DFT results

| compound | symmetry | system | theory | remark | result |
|---|---|---|---|---|---|
| clean RuO2(110) | - | - | PBEsol ΔSCF on r²SCAN+rVV10 geometries | - | Fermi-referenced O 1s binding energy of the interior line in the bulk, calibrated using one measured line 529.84 eV |
| F on O's site in amorphous In-Ga-Zn oxide (In:Ga:Zn = 4:2:3) | - | at an O site originally bonded to Ga at 1.80 Å, Zn at 1.89 Å, In at 2.14 Å | DD-PBE0 | a learned potential made the glass; not checked against measurements; one site in one model; the ion has left its site, so it's more like an interstitial near a neutral vacancy | (+1/-1) charge transition level below the CBM -0.31 eV |
| gallium zinc oxide (amorphous, 1 Ga per 2 Zn) | - | O atom (bonded to 1 Ga and 3 Zn; 2.71 Å from the defect) at interstitial H (charge +1; as a hydroxyl; nearest metals Zn at 2.3 Å, Zn at 2.4 Å, Ga at 2.5 Å, Zn at 2.5 Å and Zn at 2.6 Å) | HSE06 on r²SCAN geometries | such values missed their lab check; a learned potential made the glass | ¹⁷O C_Q 2.37 MHz |
| formation of [Ga(CHO2)(H2O)5]²⁺ from [Ga(H2O)6]³⁺ and CHO2⁻ in aqueous solution with release of H2O | - | ligand, in any protonation state: formate | DLPNO-CCSD(T)/CBS//B3LYP-D4 plus ωB97M-V/SMD solvation with no outer waters | the same calculation in ωB97M-V/SMD missed its lab check; the method's mean absolute error on like measurements is 9.5 log units | log K for binding at 25 °C 13.8 |
| GaHf2 | I4/mcm | structure optimized with r2SCAN | r²SCAN + Boltzmann transport with a constant mean free path | this method missed its lab check | 295 K ordinary Hall coeff. (low field, B along a, − for electrons, + for holes) 0.164 ×10⁻¹⁰ m³/C; low-field ordinary RH (295 K, H ∥ c) 6.12 ×10⁻¹⁰ m³/C; ordinary Hall coefficient R0 in the weak-field limit at 295 K, averaged over directions (negative for electron-like carriers) 2.15 ×10⁻¹⁰ m³/C |
| Si | Fd-3m | ordered alloy with Ge on 1 of 32 Si sites, neutral Si31Ge cell of symmetry I-43m, in shear on (111) along [11-2], other stresses relaxed | DFT (r2SCAN) | - | shear-induced dilatation at 21% shear strain -1.5 %; shear-induced dilatation at 24.5% shear strain -2.2 %; shear-induced dilatation at 28% shear strain -2.9 %; shear-induced dilatation at 31.5% shear strain -3.7 %; shear-induced dilatation at 33.2% shear strain -4.1 %; shear-induced dilatation at 34.1% shear strain -4.3 % |
| oxygen interstitial (O_i) in amorphous InGaZnO4 | - | at a site where it rests at charge 0 as a peroxide ion, with O bonded to In at 2.15 Å, Ga at 2.20 Å, In at 2.30 Å, and O bonded to Ga at 1.95 Å, Zn at 2.13 Å, Fermi level at the conduction band minimum, against ½O2 | DD-PBE0 | a learned potential made the glass; not checked against measurements, and a related check on crystals missed; one site in one model | defect formation energy, q = 0 0.88 eV |
| MgO | - | Hf substituting for Mg | r²SCAN with HSE06 band edges | a further charge may be stable | most positive thermodynamically stable charge state 2 e; lowest stable charge state 0.00 e |